Simulation summary

Calculations on Pd substituting for Ir in Ir2Co3 (I4/mmm) (1 in 10) with DFT (r2SCAN) (remark: doubtful) yield a substitution energy of 0.24 eV. Calculations on a substitutional oxygen impurity at the nitrogen site (O_N) (site 3 of 4) in Sc7AlN8 (P2/m) (substituted fraction x = 1/16) with hybrid DFT (HSE06) (remark: doubtful: it includes the strain energy of another functional's geometry) yield a substitution energy of -2.95 eV. With r²SCAN+rVV10, we obtain for a substitutional tin impurity at the hafnium site (Sn_Hf) in OII-HfO2 (substituted fraction x = 1/8) (remark: doubtful: it includes the strain energy of another functional's geometry) a substitution energy of 6.44 eV. Calculations on a substitutional copper impurity at the iron site (Cu_Fe) (next to 6 Ga and 3 U) in U3Fe2PtGa3 (P3) (substituted fraction x = 1/6) with DFT (PBEsol) (remark: doubtful) yield a substitution energy of 0.40 eV.